DFT results

InTlF6 (R-3, rhombohedral)
functional: DFT (PBEsol)
bulk modulus: 17 GPa

NiFe2 (P-3m1, trigonal), biaxially strained by -3% in the (11-20) plane
functional: DFT (PBEsol)
remark: doubtful
spin polarisation of the electronic states near the Fermi level: -25.77 %
strain energy per atom: 24.07 meV/atom

Ga2Y (P6/mmm, hexagonal)
functional: DFT (PBEsol)
computed VBM–CBM gap: 0.00 eV
measured: band gap = 0 eV (C32, a metal, no gap)

P2Se3S (Cm, monoclinic)
functional: RS-DDH
computed VBM–CBM gap: 0.78 eV